Task: estimate the HSE06 hybrid DFT result for interstitial H near SiO2 on Si-strained Si0.75Ge0.25(001) (on the a-SiO2 side, 0.6 Å from interface 1, bonds to Si: 1 at charge +1, 1 at charge -1) (remark: one site in one model; includes a wider rearrangement of the stack; its rebonding leaves an atom further out short of a bond; this method missed its lab check; includes rebonding).
Answer: defect level above the Si0.75Ge0.25 VBM for a change of charge from 0 to +1 with atoms frozen in the initial-state geometry 0.11 eV, structural relaxation energy after vertical charging, q = 0 to q = +1 0.53 eV and mass-weighted atomic displacement on charge capture or emission, ΔQ (+1/0) 4.0 amu^½ Å